Simulation summary

Cu, V_Cu^0, 27-atom cell by AM05 => near-Fermi-level density of states (DOS, window half-width ≈ 0.4 eV) 0.269 states/eV per atom
NbWMo (space group P3m1), Ag substituting for Mo, 16.7% Ag by vdW-DF => near-Fermi-level density of states (DOS, window half-width ≈ 0.4 eV) 0.676 states/eV per atom
palladium selenide (PdSe) (space group P63/mmc, No. 194) by LDA => near-Fermi-level density of states (DOS, window half-width ≈ 0.4 eV) 0.542 states/eV per atom
ZrCuSiP (space group P4/nmm), neutral Zr vacancy, 32-atom cell by r²SCAN => near-Fermi-level density of states (DOS, window half-width ≈ 0.4 eV) 0.242 states/eV per atom
TiWAl6 (space group C2/m), neutral H interstitial, 24-atom cell by PBE => near-Fermi-level density of states (DOS, window half-width ≈ 0.4 eV) 0.315 states/eV per atom
Y-Hf-Zr compound YHfZr2 (space group P3m1, No. 156) by PBE => near-Fermi-level density of states (DOS, window half-width ≈ 0.4 eV) 1.135 states/eV per atom
molybdenum aluminum boride (MoAlB) (space group C2/c, No. 15), Zn_Al, 1 in 10 by vdW-DF-C09 => near-Fermi-level density of states (DOS, window half-width ≈ 0.4 eV) 0.220 states/eV per atom
Ni3PtGe2Si2 (space group P4mm, No. 99), Al_Si (10-fold site), under -1% of biaxial strain in the (001) plane, 12.5% Al by PBE => near-Fermi-level density of states (DOS, window half-width ≈ 0.4 eV) 0.279 states/eV per atom
cobalt nickel silicide (Co3NiSi8) (space group Pm-3m, No. 221), Cu_Co, 1 in 6 by SCAN => near-Fermi-level density of states (DOS, window half-width ≈ 0.4 eV) 0.186 states/eV per atom
Mg-La-Ni compound MgLa2Ni2 (space group P4/mbm, No. 127), Zn_Ni, 12.5% Zn by r²SCAN => near-Fermi-level density of states (DOS, window half-width ≈ 0.4 eV) 0.754 states/eV per atom
TiWCP (space group R3m), As substituting for P, 1 in 7 by LDA => near-Fermi-level density of states (DOS, window half-width ≈ 0.4 eV) 0.497 states/eV per atom
ordered Hf0.25Ti0.75N (space group Pmmm, No. 47) by PBEsol => near-Fermi-level density of states (DOS, window half-width ≈ 0.4 eV) 0.389 states/eV per atom